Compound & Space group & System & Theory & Remark & Result & measured \\
\hline
Ga2LaLuZr & I-4m2 & at 4 GPa & DFT (r2SCAN) & - & calculated band gap 0.0 eV & - \\
Li2PbSSe2 & Cmc2_1 & - & rSCAN & - & electron band mass 0.76 m_0 & - \\
O9SnSr3Ti2 & P-3m1 & - & MACE-MPA-0 (machine-learned potential) & - & B_0 161 GPa & - \\
As2AuCuSr2 & P-6m2 & - & PET-MAD-S 1.6 (machine-learned potential) & - & modulus of rigidity (Hill average) 38.82 GPa; modulus of elasticity (Hill average) 95.39 GPa; elastic constant C11 132.9 GPa; elastic constant C12 41.10 GPa; elastic constant C13 28.79 GPa; elastic constant C33 81.86 GPa & - \\
CdNdNi4 & F-43m & - & DFT (PBEsol) & - & formation enthalpy -0.3 eV per atom & - \\
Ag3Al6Zn & P-3m1 & - & hybrid DFT (HSE06) & doubtful: it includes the strain energy of another functional's geometry & formation enthalpy 0.0 eV per atom & - \\
Hf2Rh3Y & P4/mmm & - & DFT (PBEsol) & - & formation enthalpy -0.8 eV per atom & - \\
SO2 & P21 & at 3 GPa & HSE06+D3 & - & lattice constant a 3.750 Å; lattice parameter b 4.173 Å; unit cell dimension c 6.019 Å; calculated density 2.309 g cm⁻³; average nearest-neighbor distance ⟨d_NN⟩ 1.424 Å; d_min(O–first shell) 1.423 Å & SO2 (phase not stated) at ambient pressure: density 1.928 g/cm³ (82 K) \\